DFT results

Within TASK on r2SCAN geometries, Be-doped GaAlAs<sub>2</sub> (P-4m2, 1.4×10²¹ cm⁻³, 12.5% of Al sites substituted) (chemically ordered alloy, periodic neutral impurities, r2SCAN lattice of the undoped host, spin-orbit coupling neglected) (remark: the same calculation in HSE06 missed its lab check) is found to have a hole Drude effective mass of 0.497 m₀ and a ħω_p of 1.95 eV.
AlSb (F-43m) at a substitutional Si doping level of 5.4×10²⁰ cm⁻³ (Sb-site dopant fraction x = 3.12%) (neutral dopants in a periodic supercell, lattice constants fixed at the undoped r2SCAN+rVV10 values, without SOC) was studied in LAK on r2SCAN geometries (remark: the same calculation in HSE06 missed its lab check), where its hole Drude effective mass equals 0.424 m₀ and its ħω_p equals 1.32 eV.
InAlP<sub>2</sub> (space group P-4m2) in which Mg replaces 6.25% of the In atoms (6.8×10²⁰ cm⁻³) (chemically ordered alloy, periodic neutral impurities, r2SCAN lattice of the undoped host, spin-orbit coupling neglected) was studied in HSE06 on r2SCAN geometries (remark: this method missed its lab check), where its hole Drude effective mass equals 0.645 m₀ and its ħω_p equals 1.21 eV.
GaP (F-43m) at a substitutional Cd doping level of 7.7×10²⁰ cm⁻³ (Ga-site dopant fraction x = 3.12%) (periodic charge-neutral doping, pristine r2SCAN lattice constants, SOC not included) was studied in TASK on r2SCAN geometries (remark: the same calculation in HSE06 missed its lab check), where its hole Drude effective mass equals 0.456 m₀ and its ħω_p equals 1.53 eV.